{"compound": "the third transition state in the aqueous cleavage of the In-O bond of In(OH)2(H2O)-OZn(OH)(H2O)2 (a cluster model of an oxide of In, Ga, Zn or Sn, such as IGZO or ITO) by HF with H3O⁺", "system": "3 further explicit waters, etchant at 1 mol/L, its parts already together, a path on which the metal first binds the new group; at this point: In-O breaks", "method": "ωB97M-V/SMD//B3LYP-D4", "In-O Wiberg bond order (bond to the leaving group)": 0.06, "partial charge on the central In from IAO population analysis [e]": 1.62, "IAO-derived partial atomic charge on the O being displaced [e]": -0.82}
{"compound": "third intermediate in the aqueous cleavage of the In-O bond of [In(OH)3-OSi(OH)3]⁻ (a cluster model of a silicate of In) by HF2⁻", "system": "3 further explicit waters, etchant at 1 mol/L, a path on which the metal first binds the new group; at this point: with the bond whole and a new group other than water on the metal", "method": "ωB97M-V/SMD//B3LYP-D4", "remark": "continuum solvation is poor at so high a charge", "In-O Wiberg bond order (bond to the leaving group)": 0.18, "partial charge on the central In from IAO population analysis [e]": 1.54, "IAO-derived partial atomic charge on the O being displaced [e]": -0.89}
{"compound": "second transition state in the aqueous cleavage of the In-O bond of In(OH)2(H2O)-OZn(OH)(H2O)2 (a cluster model of an oxide of In, Ga, Zn or Sn, such as IGZO or ITO) by HF2⁻", "system": "3 further explicit waters, etchant at 1 mol/L, a path on which the metal first binds the new group; at this point: In-F forms", "method": "ωB97M-V/SMD//B3LYP-D4", "In-O Wiberg bond order (bond to the leaving group)": 0.40, "partial charge on the central In from IAO population analysis [e]": 1.57, "IAO-derived partial atomic charge on the O being displaced [e]": -1.02, "Wiberg bond index of the forming In–F bond": 0.07}
{"compound": "second intermediate in the aqueous cleavage of the In-O bond of In(OH)2(H2O)-OIn(OH)2(H2O) (a cluster model of In2O3) by oxalic acid", "system": "3 further explicit waters, etchant at 1 mol/L, a path on which the metal first binds the new group; at this point: with the bond whole and a new group other than water on the metal", "method": "ωB97M-V/SMD//B3LYP-D4", "In-O Wiberg bond order (bond to the leaving group)": 0.34, "partial charge on the central In from IAO population analysis [e]": 1.58, "IAO-derived partial atomic charge on the O being displaced [e]": -0.87}
{"compound": "the first transition state in the aqueous cleavage of the In-O bond of In(OH)2(H2O)-OIn(OH)2(H2O) (a cluster model of In2O3) by HF with H3O⁺", "system": "3 further explicit waters, etchant at 1 mol/L, its parts already together, a path on which the metal first binds the new group; at this point: In-F forms", "method": "ωB97M-V/SMD//B3LYP-D4", "In-O Wiberg bond order (bond to the leaving group)": 0.44, "partial charge on the central In from IAO population analysis [e]": 1.66, "IAO-derived partial atomic charge on the O being displaced [e]": -0.89, "Wiberg bond index of the forming In–F bond": 0.10}
{"compound": "In(OH)2(H2O)-OIn(OH)2(H2O) cluster model of In2O3 at the second transition state of In–O cleavage by HF(aq) with H3O⁺(aq)", "system": "3 further explicit waters, etchant at 1 mol/L, its parts already together, a path on which the metal first binds the new group; at this point: In-O breaks and H transfer", "method": "ωB97M-V/SMD//B3LYP-D4", "In-O Wiberg bond order (bond to the leaving group)": 0.08, "partial charge on the central In from IAO population analysis [e]": 1.69, "IAO-derived partial atomic charge on the O being displaced [e]": -0.91}
{"compound": "first transition state in the aqueous cleavage of the In-O bond of In(OH)2(H2O)-OSn(OH)3 (a cluster model of an oxide of In, Ga, Zn or Sn, such as IGZO or ITO) by HF with H3O⁺", "system": "3 further explicit waters, etchant at 1 mol/L, its parts already together, a path on which the metal first binds the new group; at this point: In-F forms", "method": "ωB97M-V/SMD//B3LYP-D4", "In-O Wiberg bond order (bond to the leaving group)": 0.40, "partial charge on the central In from IAO population analysis [e]": 1.65, "IAO-derived partial atomic charge on the O being displaced [e]": -0.86, "Wiberg bond index of the forming In–F bond": 0.09}
{"compound": "first transition state for In–O bond cleavage in In(OH)2(H2O)-OIn(OH)2(H2O) (In2O3 cluster model) by HF in water", "system": "3 further explicit waters, etchant at 1 mol/L, a path on which the metal first binds the new group; at this point: In-F forms", "method": "ωB97M-V/SMD//B3LYP-D4", "In-O Wiberg bond order (bond to the leaving group)": 0.41, "partial charge on the central In from IAO population analysis [e]": 1.65, "IAO-derived partial atomic charge on the O being displaced [e]": -0.91, "Wiberg bond index of the forming In–F bond": 0.09}